At the r²SCAN level, low-density a-InGaZnO₄ (5.24 g/cm³) with interstitial H (q = -1, H–Ga = 1.62 Å, H–Zn = 1.77 Å, nearest O at 2.50 Å from H) (remark: a learned potential made the glass; this method's wavenumbers just missed their lab check) shows a highest harmonic vibrational frequency of H of 1730 cm⁻¹ and a Bader charge of the hydrogen atom of -0.44 e.